With PET-OMAD-S (machine-learned potential), we obtain for double perovskite MgLa₂GeO₆ (external pressure of 10 GPa) a lowest zone-center optical phonon frequency (negative if imaginary) of 104.5 cm-1.
Calculations on NbCrCo in No. 74 (external pressure of 12 GPa) with BEEF-vdW yield an average volume per atom of 13 Å³ per atom.
Calculations on ScTi₂Al₄ in No. 139 with PBEsol yield a computed electronic band gap of 0.0 eV.
Calculations on NaCuCdS₂ in No. 156 with PET-OMat-S (machine-learned potential) yield an average volume per atom of 21 Å³ per atom.
Calculations on Y₂Pt₃PdAl₂ in No. 156 with PBEsol yield an electrical resistivity at 300 K of 18 micro-ohm cm.
Calculations on In₂PbBr₂I₂ in No. 12 with PBEsol yield a K0 of 17 GPa.
With optB86b-vdW, we obtain for D022 NbPd3 in I4/mmm an average DOS within approximately ±0.2 eV of the Fermi level of 0.494 states/eV per atom and a ⟨vF⟩ of 4.464 10⁵ m/s.
Calculations on Sc₂InN₃ in No. 139 with SCAN yield an average volume per atom of 12 Å³ per atom.
Calculations on LaAlB₂O₆ in No. 148 with SevenNet-0 (machine-learned potential) yield a stiffness matrix element C44 of 43.89 GPa, a Poisson's ratio from the Hill-averaged bulk and shear moduli of 0.317, a longitudinal sound velocity vl (polycrystalline) of 7.086 km/s, a transverse acoustic velocity vT in polycrystalline form of 3.665 km/s and an elastic-constant Debye temperature TD of 553.8 K.
Calculations on TiRhAl₆ in No. 123 with HSE06 yield an average volume per atom of 15 Å³ per atom.
With HISS+SOC, we obtain for SnGe₂Si₆C in No. 8 a computed electronic band gap of 1.2 eV.
With SevenNet-l3i5+D3(BJ) (machine-learned potential), we obtain for Cd2Al2Se5 in P-3m1 an isotropic shear modulus μ (Hill approximation) of 17.18 GPa, a Hill-averaged Young's modulus of 45.04 GPa, a stiffness matrix element C11 of 75.65 GPa, a stiffness matrix element C12 of 38.09 GPa, a stiffness matrix element C13 of 22.48 GPa and a stiffness matrix element C33 of 51.97 GPa.